DFT results

When triclinic GeSc2Se4 (space group P1, #1) (ordered, space group P1, 50% unlike pairs) is calculated with DFT-PBEsol, the formation energy is -1.3 eV per atom.
We ran DFT-r2SCAN on monoclinic Hg5S3Se2 (space group Cm, #8) and found that its formation energy is -0.2 eV per atom.
When rhombohedral In2O6SnSr (space group R-3, #148) is calculated with DFT (LDA) (remark: doubtful: it includes the strain energy of another functional's geometry), the formation energy is -2.2 eV per atom.
We ran DFT-r2SCAN on tetragonal Ce2NNiZn (space group P4/mmm, #123) and found that its formation energy is -0.4 eV per atom.
We ran DFT (LDA) on orthorhombic IrPtW2 (space group Pmmm, #47) and found that its formation energy is -0.3 eV per atom.
When tetragonal B2MgNi2 (space group I4/mmm, #139) is calculated with DFT-r2SCAN, the formation energy is -0.3 eV per atom.
We ran DFT-r2SCAN on hexagonal Ni5Zn (space group P6/mmm, #191) and found that its formation energy is 0.2 eV per atom.
When tetragonal Al2AsCuSe2 (space group I-4m2, #119) is calculated with DFT-r2SCAN, the formation energy is -0.7 eV per atom.
When rhombohedral CdHg2S5Zn2 (space group R3m, #160) is calculated with DFT-HSE06, the formation energy is -0.6 eV per atom.
When ScMn2Al5 (space group I4/mmm) is calculated with DFT-r2SCAN, the formation energy is -0.4 eV per atom.
When Ca4Au4AsPBi2 (space group P3m1) is calculated with SevenNet-0 (machine-learned potential), the formation energy is -0.7 eV per atom.
We ran DFT-r2SCAN on trigonal InO4W (space group P-3m1, #164) and found that its formation energy is -2.0 eV per atom.
When hexagonal CMn2Sb (space group P6_3/mmc, #194) is calculated with AM05, the formation energy is 0.1 eV per atom.
When tetragonal Ba2NbO6Ti (space group P4/mmm, #123) is calculated with SevenNet-l3i5 (machine-learned potential), the formation energy is -2.9 eV per atom.
When orthorhombic GaYZn (space group Imm2, #44) is calculated with DFT-r2SCAN, the formation energy is -0.7 eV per atom.
When C12H8AgN5Se3 (space group C2) is calculated with r²SCAN+rVV10 (remark: doubtful: it includes the strain energy of another functional's geometry), the formation energy is 0.2 eV per atom.
We ran MACE-MPA-0 (machine-learned potential) on SrPbHf2O6 (space group Pmma) (Pmma order with 67% unlike pairs) and found that its formation energy is -3.1 eV per atom.
When orthorhombic Mn3Ni4Pd (space group Pmm2, #25) is calculated with DFT-HSE06 (remark: not the ground state; doubtful: it includes the strain energy of another functional's geometry), the formation energy is 0.0 eV per atom.
We ran SevenNet-0+D3(BJ) (machine-learned potential) on SiGeO4 (space group Cmmm) and found that its formation energy is -2.2 eV per atom.
We ran rVV10 on triclinic C24H15AsF6O8S8 (space group P-1, #2) and found that its formation energy is -0.5 eV per atom.
We ran optB86b-vdW on triclinic AsGePPbSn (space group P1, #1) and found that its formation energy is 0.0 eV per atom.
When YAuSn2S4 (space group P2/m) is calculated with DFT-PBEsol, the formation energy is -0.7 eV per atom.
When hexagonal Ge4N2PbZn (space group P-6m2, #187) is calculated with DFT-r2SCAN (remark: doubtful: it includes the strain energy of another functional's geometry), the formation energy is 0.4 eV per atom.
We ran rev-vdW-DF2 on rhombohedral Se5Sn3Te (space group R3, #146) and found that its formation energy is -0.3 eV per atom.